r2SCAN+rVV10//rev-vdW-DF2 gives a layer of adsorbed CO on Mo/Si-terminated tetragonal MoSi2(110) (1.25 nm² of surface per periodic cell) (remark: not checked against measurements; a forced packing, past saturation) a mean adsorption energy per adsorbate at 12.0 per nm² (negative values mean binding) of -1.14 eV, a mean adsorption energy per adsorbate at 13.6 per nm² (negative values mean binding) of -0.94 eV and a mean adsorption energy per adsorbate at 16.8 per nm² (negative values mean binding) of -0.60 eV. DFT-r2SCAN predicts that 4H-SiC (P63mc) with Ge on 1.56% of the Si sites (7.6×10²⁰ cm⁻³) (periodic array of neutral dopants, site beside 4 C (hexagonal), at the undoped r2SCAN lattice, site symmetry 3m) (remark: not checked against measurements; another form is close in energy, and other methods may prefer it) has an average distance from Ge to its nearest neighbors of 1.959 Å, a smallest interatomic separation between Ge and its nearest neighbors (NN) of 1.957 Å, a length of the longest bond between germanium and its nearest neighbours of 1.966 Å, a Ge off-centering distance of 0.00 Å, a mean nearest-neighbour distance at the substitution site in the pristine host of 1.888 Å and a mean normal strain (ε_xx + ε_yy + ε_zz)/3 on freeing the cell of 0.077 %. r2SCAN+rVV10 gives a neutral O atom on N's site in H-covered GaN(0001) (H on three top atoms in four, 1.05 nm² cell) (remark: the polar slab has an unscreened field; the reference has a trapped carrier, so it depends on that one's depth) a mean O–host bond distance with O in the 2nd atomic layer of 2.03 Å, a mean length of the O atom's bonds to the host (in the fourth atomic layer) of 2.03 Å and an average O–host bond length for O in the sixth atomic layer of 2.03 Å. RPBE//rev-vdW-DF2 predicts that the reaction SiCl3OCH3* → CH3O* + SiCl3* on Si-terminated TaSi2(10-12) (remark: not checked against measurements) has a ΔE of reaction with adsorbates at infinite separation of -0.32 eV. r2SCAN+rVV10//rev-vdW-DF2 gives Sc(CH3NC(CH3)NCH2) adsorbed on Al/Sc-terminated Al3Sc(111) (remark: the same calculation in rev-vdW-DF2 missed its lab check) a ΔE_form (ref. Sc(s), CH4(g), NH3(g), H2(g)) of 3.10 eV. DFT-r2SCAN gives a Ga atom (neighbours O at 1.82, 1.86, 1.88 and 1.88 Å; nearest metal Ga at 2.82 Å; 4.3 Å from the defect) at an O vacancy (charge +1; the missing O was bonded to 1 In and 3 Ga; nearest metals Ga at 1.8 Å, Ga at 2.1 Å, Ga at 2.5 Å, In at 2.5 Å and Ga at 3.2 Å) in amorphous In-Ga-Zn-O (In:Ga:Zn = 1:4:1) (remark: not checked against measurements; a learned potential made the glass; this method's Ga and In couplings were 30 to 70% too small in two measured radicals; the isotropic part lacks core polarization; this form is never the stable one in HSE06) an isotropic average Tr(A)/3 of the ⁶⁹Ga hyperfine tensor of 27.1 MHz, a ⁶⁹Ga principal hyperfine coupling (smallest in magnitude) of 25.9 MHz, a principal value of A(⁶⁹Ga) with the second-largest magnitude of 26.1 MHz and a ⁶⁹Ga hyperfine coupling A_zz (largest-magnitude principal value) of 29.3 MHz. rev-vdW-DF2 gives the AbbA BccB stacking configuration of a parallel InSe bilayer (at 1 GPa vertical pressure, sites listed from the bottom up, capitals for anions) (remark: not checked against measurements; sensitive to the choice of valence shells) a van der Waals gap (distance between facing atomic planes) of 2.838 Å. r2SCAN+rVV10//rev-vdW-DF2 predicts that the (10-11) surface of hexagonal palladium silicide (Pd2Si) (space group P-62m) (outer planes as cut: Pd/Si/PdSi/Si at depths of 0.0/0.2/0.7/1.2 Å) (remark: not checked against measurements) has a workfunction of 4.71 eV. As measured, Pd2Si (P-62m) has a work function of 5.1 eV (approximate mid-value of reported values). rev-vdW-DF2//r2SCAN+rVV10 gives the reaction ZnI* + F* → Zn vacancy + ZnFI(g) at a top Zn atom (originally bonded to 5 F) on ZnF2(110) (1.65 nm² cell) (remark: not checked against measurements) an E_des(etch product) of 2.72 eV. ωB97M-V//ωB97X-D3(BJ) predicts that the gas-phase dissociation GeH3(NHtBu)⁺ → GeH2(NHtBu) + H⁺ (remark: not checked against measurements) has a dissociation energy at 0 K of 8.84 eV. DFT-r2SCAN predicts that an isolated 0.65 nm thick (0001) slab of hexagonal Os (space group P6_3/mmc) (number of atomic layers N = 3) has a density of states at the Fermi level of 0.754 states/(eV atom). ωB97M-V//ωB97X-D3(BJ) predicts that gaseous SiH3(OMe) (name: methoxysilane) has an energy of the relaxed cation relative to the cation at the neutral geometry of -0.46 eV.